Computed values

rhombohedral HfPd4Sn3 (R-3m), cell parameters taken from HfPd4Al3
functional: PBEsol
density of states N(E) averaged over approximately E_F ± 0.2 eV: 0.374 states/eV per atom

tetragonal Fe2WCSn (P4/mmm)
functional: WC
density of states N(E) averaged over approximately E_F ± 0.2 eV: 0.633 states/eV per atom
spin polarisation of the electronic states near the Fermi level: -43.32 %
largest local spin magnetic moment μ_spin: 1.824 Bohr magnetons